Simulation summary

Formula & Case & Method & Remark & Kinetic energy of the remaining atoms at the end of the simulation (232 fs) [eV] & Potential energy change at the end of the simulation (232 fs) [eV] & Cumulative energy removed by heat-bath damping at the end of the run (t = 232 fs) [eV] \\
\hline
bare monoclinic HfO2(-111) & one impact of a neutral 25 eV Ne atom, incident along the normal, on a line that passes 0.80 Å from O 1.2 Å below the top and 1.59 Å from Hf 1.2 Å below the top, slab at 0 K & r²SCAN molecular dynamics & one trajectory, not a mean & 8.98 & 12.85 & 3.62 \\